| Compound | System | Functional | Remark | Electronic energy of the product complex relative to the separated reactants [kJ/mol] |
|---|---|---|---|---|
| neutral aqueous hydrolysis of Si(OH)3–GeH3 (a cluster mimicking SiGe) at the Si–Ge bond | 3 additional explicit water molecules, pure water, associative mechanism | ωB97M-V/SMD//B3LYP-D4 | this method missed its lab check | -129.7 |